[the study of adsorption in the RPA (on RPBE's orbitals and structures)] B2 RhGa(110) slab, sites: 2: random-phase approximation (RPA) energy of atop-bound H minus that at its lowest-energy alternative site = -0.01 eV